Calculated properties

With HSE, we obtain for a Hf–La defect pair ($\mathrm{Hf_{Al}}$–$\mathrm{La_{Al}}$) in α-alumina (R$\bar{3}$c, No. 167) (lowest-energy structure taken separately for each charge) (remark: the supercell may bias an open shell's anisotropy; not checked against measurements) a ∂E^f/∂ε$_{biax}$, (001) plane, tensile ε > 0, q = -1, E$_{F}$ = VBM of -1018 meV/%, a dE_f/dε for uniaxial stress ∥ [100] (ε > 0 in tension, q = -1, E$_{F}$ = E$_{VBM}$, min. over orientations) of -398 meV/% and a strain coefficient of the formation energy (tension positive) for uniaxial loading along [100] with free lateral relaxation, most positive over orientations, charge -1, Fermi level at E$_{V}$ of -334 meV/%.
With DD-r2SCAN, we obtain for a La–Ti defect pair ($\mathrm{La_{Zr}}$–$\mathrm{Ti_{Zr}}$) in monoclinic zirconia (P2$_{1}$/c, No. 14) (lowest-energy structure taken separately for each charge) (remark: the supercell may bias an open shell's anisotropy; not checked against measurements) a ∂E^f/∂ε$_{biax}$, (001) plane, tensile ε > 0, q = -2, E$_{F}$ = VBM of -238 meV/% and a strain sensitivity of the charged-state formation energy at the VBM, q = -2, uniaxial tensile stress along [100], signed per unit tensile strain of -142 meV/%.
With DD-r2SCAN, we obtain for a B–N defect pair ($\mathrm{B_{Si}}$–$\mathrm{N_{O}}$) in low quartz (silica) (lowest-energy structure taken separately for each charge) (remark: the supercell may bias an open shell's anisotropy; not checked against measurements) a ∂E^f/∂ε$_{biax}$, (001) plane, tensile ε > 0, q = -1, E$_{F}$ = VBM of 30 meV/%, a dE_f/dε for uniaxial stress ∥ [100] (ε > 0 in tension, q = -1, E$_{F}$ = E$_{VBM}$, min. over orientations) of -5 meV/% and a strain coefficient of the formation energy (tension positive) for uniaxial loading along [100] with free lateral relaxation, most positive over orientations, charge -1, Fermi level at E$_{V}$ of 30 meV/%.
Calculations on a Ta–N defect pair ($\mathrm{Ta_{Hf}}$–$\mathrm{N_{i}}$) in baddeleyite-type hafnium oxide (lowest-energy structure taken separately for each charge) with HSE (remark: the pair may not be bound; the supercell may bias an open shell's anisotropy; not checked against measurements) yield a ∂E^f/∂ε$_{biax}$, (001) plane, tensile ε > 0, q = +3, E$_{F}$ = VBM of -11 meV/% and a strain sensitivity of the charged-state formation energy at the VBM, q = +3, uniaxial tensile stress along [100], signed per unit tensile strain of 68 meV/%.